{"compound": "V3SnO8", "space_group": "Immm", "method": "MACE-MPA-0 (machine-learned potential)", "remark": "doubtful: the cell and its end members may not have kept one structure", "formation energy referenced to the P42/mnm phases of SnO2 and VO2 [meV/atom]": 16.45}